First-principles data

RPBE on r2SCAN+rVV10 geometries gives single Mo adatom on a free-standing pristine 1H-MoS₂ monolayer (remark: the same calculation in r2SCAN+rVV10 missed its lab check; a lower state that displaces an atom of the sheet isn't counted) a binding energy (at its deepest site, against the free atom, positive if bound) of 1.31 eV. r2SCAN + T-matrix and Boltzmann transport gives an antimony substitutional on aluminum (Sb_Al) in zinc-blende aluminum arsenide in F-43m (charge state 0, 1×10²⁰ defects per cm³) (remark: this method missed its lab check) a mean phonon-defect scattering rate from the mass change alone (0.5 THz) of 0.027 ns⁻¹, a mean phonon-defect scattering rate from the mass change alone (1 THz) of 0.58 ns⁻¹, a mean phonon-defect scattering rate from the mass change alone (1.5 THz) of 5.5 ns⁻¹, a mean phonon-defect scattering rate from the mass change alone (2 THz) of 55 ns⁻¹, a mean phonon-defect scattering rate from the mass change alone (3 THz) of 45 ns⁻¹ and a mean phonon-defect scattering rate from the mass change alone (4 THz) of 31 ns⁻¹. HSE06-D3(BJ)//r2SCAN+rVV10 predicts that the etch step *AlF + *NH + HF(g) + HF(g) → *AlF-F + *NH-H + HF(g) (HF splitting its H-F bond over AlF and NH, with a second HF as the proton's relay) on AlN(10-10), with one F on each top Al and one H on each top N (0.93 nm² cell) (remark: not checked against measurements; a better way to the gas may need less) has a desorption energy of the gaseous product of 0.52 eV. PBEsol ΔSCF on r2SCAN+rVV10 geometries predicts that an O atom (in C6H15O3Si; bonded to C and Si; one of 2 alike) of reacted Si(OEt)4 (split into C6H15O3Si (on O and Zn) and C2H5O (on Zn)) on bare amorphous InGaZnO₄ substrate (coverage 0.86 × 10¹⁴ cm⁻²) (remark: its lab check passed, but had no case like this; one small patch, and a learned potential made the glass; other products may be lower) has a core-level O 1s binding energy (from the vacuum level of the adsorbate-free surface, calibrated to one measured line) of 538.32 eV and a core-level O 1s binding-energy shift (relative to the substrate's own line) of 2.23 eV. r2SCAN+rVV10 predicts that a surface S atom (bonded to 4 Zn; 3.8 Å below the surface's top heavy atom) of zinc-blende ZnS(110), with one H2S for each top Zn, a third of them split into SH and H (remark: the surface is metastable, as it has a lower form) has a shortest bond length S-Zn of 2.31 Å and a longest bond length S-Zn of 2.36 Å. r²SCAN predicts that P42/nmc tetragonal HfO₂, In on 12.5% of cation sites, compensating O vacancies on 3.12% of O sites (zero pressure, one Hf₂₈In₄O₆₂ SQS) (remark: not checked against measurements; the tetragonal cell is distorted, and is tetragonal only on average; the cell is held, and may deform if free) has a mean optical permittivity of 4.67. r2SCAN with HSE06 band edges predicts that a sodium interstitial (Naᵢ) in hexagonal molybdenum disilicide (optimal growth conditions for doping, Na at 0 eV on a chemical-potential scale where the pure element is 0) (remark: an unsure finite-size correction; a lower state may be missing; not checked against measurements) has a formation energy with Fermi level at valence band top (charge +1) of 8.04 eV, a formation energy with Fermi level at valence band top (charge 0) of 8.28 eV and a formation energy with Fermi level in mid gap of 8.28 eV. harmonic transition-state theory on rev-vdW-DF2 gives the reaction Ir(Me-amd)(CO)2* + O* → Ir(CH3NC(CH3)NCH2)(CO)2* + OH* on Ir(111) (Me-amd: N,N'-dimethylacetamidinate) (remark: this method missed its lab check on barriers) a log10 of the forward rate constant in s⁻¹ (200 °C, per site at unit coverages) of 0.0, a log10 of the forward rate constant in s⁻¹ (300 °C, per site at unit coverages) of 2.1, a log10 of the forward rate constant in s⁻¹ (400 °C, per site at unit coverages) of 3.6 and a log10 of the backward rate constant in s⁻¹ (300 °C, per site at unit coverages) of 3.4. rev-vdW-DF2//r2SCAN+rVV10 gives trichloro(cyclopentadienyl)hafnium adsorbed on pristine W(110) (simulation cell cross-section 1.13 nm²) (remark: this method missed its lab check on desorption; the adsorbed molecule has a nearly broken bond) a molecular adsorption energy (negative if bound) of -2.86 eV. r2SCAN on r2SCAN+rVV10 geometries gives a slab model of the orthorhombic Pca21 ZrO₂ (011) surface (free-standing, 8 cation layers) (polar axis: c, biaxial strain: +3%, adsorbates: none, face labels: by as-cut polarization) (remark: not checked against measurements; the film left that phase as it relaxed, and what it became depends on the search) an excess energy per surface area (mean of both faces, relative to the equally strained crystal) of 1.314 J/m², an energy relative to the bulk monoclinic (P21/c) phase without strain of 510.6 meV per cation and a vacuum level at the polarization's positive face minus that at its negative face of 0.00 eV. PBEsol ΔSCF on r2SCAN+rVV10 geometries gives an F atom (bonded to N of the surface; accepting an H bond from O) of reacted F2 (split into HF (with H from the slab, with no bond to the surface) and F (on N)) on OH- and NH-covered beta-phase Si₃N₄(0001) (6.0 and 6.0 per nm², respectively) (coverage 0.67 × 10¹⁴ cm⁻²) (remark: not checked against measurements; the surface is metastable, as it has a lower form; other products may be lower; less sure, as electrons probably drifted into a level that the hole pulls down) a core-level F 1s binding-energy shift (relative to F bonded to F in gaseous F2) of -5.03 eV. scalar-relativistic r2SCAN predicts that a neutral Ca atom interacting with a neutral Sc atom in vacuum (most stable electronic state found) has an energy of the next electron configuration found above the lowest (1.1 Å apart) of 0.49 eV, an energy of the next electron configuration found above the lowest (1.2 Å apart) of 0.49 eV, an energy of the next electron configuration found above the lowest (1.3 Å apart) of 0.50 eV, an energy of the next electron configuration found above the lowest (1.4 Å apart) of 0.52 eV, an energy of the next electron configuration found above the lowest (1.5 Å apart) of 0.55 eV and an energy of the next electron configuration found above the lowest (1.6 Å apart) of 0.46 eV. RPBE//rev-vdW-DF2 gives CHCHCCHCHO(ads) on Cu(111) (remark: the same calculation in rev-vdW-DF2 missed its lab check) a formation energy (against CH4(g), H2O(g) and H2(g)) of 9.31 eV. PBEsol predicts that a hydrogen interstitial (Hᵢ) in rhodium silicide (RhSi) in Pnma (remark: not checked against measurements) has a formation energy relative to that of H's most stable site (extreme Rh-rich limit, where a native defect costs no energy) of 0.39 eV, a formation energy relative to that of H's most stable site (extreme Si-rich limit, where a native defect costs no energy) of 0.00 eV and a formation energy relative to that of H's most stable site (chemical potentials midway between their two extremes) of 0.00 eV. HSE06 gives polar orthorhombic (Pca21) ZrO₂ with Tm on 18.8% of the cation sites and compensating vacancies on 4.69% of the O sites (zero stress, single Zr₂₆Tm₆O₆₁ SQS, single domain, axis 1 ∥ long axis, axis 3 ∥ P (fluorite reference)) (remark: not checked against measurements; the polar phase is strongly distorted) an elastic constant C11 of 301 GPa, an elastic constant C22 of 392 GPa, an elastic constant C33 of 372 GPa, an elastic constant C23 of 126 GPa, an elastic constant C13 of 78 GPa and an elastic constant C12 of 118 GPa. r2SCAN+rVV10 predicts that the reaction Si-Si + HF → Si-F + H-Si of one molecule with one Si-Si bond in hydrogenated amorphous silicon, with 10% H (modelled as H12Si108) (at the bond with the lowest transition state found) (remark: barely checked against measurements; a learned potential made the glass; probably about 0.2 eV too low, to judge by coupled cluster on molecules) has an activation barrier (from the molecule's lowest state beside the bond) of 0.29 eV.